LiSrScBr6 [P-31c]
functional: r2SCAN+rVV10
highest zero-field quadrupole resonance frequency of the Br nuclei: 49.7 MHz

cubic InNaFr2Cl6 [Fm-3m, no. 225]
functional: r2SCAN+rVV10
highest zero-field quadrupole resonance frequency of the Cl nuclei: 11.7 MHz

cubic CrTlCs2Br6 [Fm-3m, no. 225]
functional: r2SCAN+U+rVV10
highest zero-field quadrupole resonance frequency of the Cr nuclei: 0.033 MHz
bromine electric field gradient (V_zz): 27.4 ×10²¹ V/m²
quadrupole asymmetry parameter for bromine: 0.00
magnitude of the Br quadrupole coupling constant: 205 MHz
highest zero-field quadrupole resonance frequency of the Br nuclei: 102 MHz

cubic ReLaBa2O6 [Fm-3m, no. 225]
functional: r²SCAN
highest zero-field quadrupole resonance frequency of the O nuclei: 0.205 MHz

double perovskite LuBa2SbO6
functional: r²SCAN
highest zero-field quadrupole resonance frequency of the O nuclei: 1.33 MHz

double perovskite ReYBa2O6
functional: r²SCAN
highest zero-field quadrupole resonance frequency of the O nuclei: 0.422 MHz

Sr2HfZrO6 [Fm-3m]
functional: r²SCAN
highest zero-field quadrupole resonance frequency of the O nuclei: 0.358 MHz

cubic HfURb2O6 [Fm-3m, no. 225]
functional: r²SCAN
highest zero-field quadrupole resonance frequency of the O nuclei: 0.457 MHz

Ba2NiRuO6 [Fm-3m]
functional: r2SCAN+U
highest zero-field quadrupole resonance frequency of the O nuclei: 1.43 MHz

Fr2LiYI6 [Fm-3m]
functional: r2SCAN+rVV10
highest zero-field quadrupole resonance frequency of the I nuclei: 84.6 MHz

elpasolite-type N2H8NaInF6
functional: r²SCAN
highest zero-field quadrupole resonance frequency of the H nuclei: 0.167 MHz
fluorine electric field gradient (V_zz): 7.03 ×10²¹ V/m²
quadrupole asymmetry parameter for fluorine: 0.00

cubic GdKFr2I6 [Fm-3m, no. 225]
functional: r2SCAN+rVV10
highest zero-field quadrupole resonance frequency of the I nuclei: 45.8 MHz